DFT results

With Boltzmann equation in r²SCAN, we obtain for BaSn2S5 (space group Pccn) an off-diagonal share of the lattice thermal conductivity at room temperature from r2SCAN Boltzmann transport of 14.83 %, an anisotropy factor κ$_{lat}$(max)/κ$_{lat}$(min) at room temperature from the BTE with the r2SCAN meta-GGA of 3.46, a smallest eigenvalue of the κ$_L$ tensor at room temperature (r2SCAN-BTE) of 0.59 W/(m K), a mode-averaged phonon linewidth normalized by frequency at room temperature with the r2SCAN meta-GGA of 2.7 % and a directionally averaged lattice contribution to the thermal conductivity at room temperature (DFT, r2SCAN) of 1.29 W/(m K). With Boltzmann equation in r²SCAN, we obtain for Pr$_3$ScO$_6$ (space group R$\bar{3}$, No. 148) an off-diagonal share of the lattice thermal conductivity at room temperature from r2SCAN Boltzmann transport of 5.35 %, an anisotropy factor κ$_{lat}$(max)/κ$_{lat}$(min) at room temperature from the BTE with the r2SCAN meta-GGA of 1.15, a lowest directional κ$_L$ at room temperature (r2SCAN) of 6.79 W/(m K), a mean phonon Γ/ω at room temperature (r2SCAN BTE) of 1.99 % and an average κ$_L$ at room temperature (BTE, r2SCAN) of 7.45 W/(m K).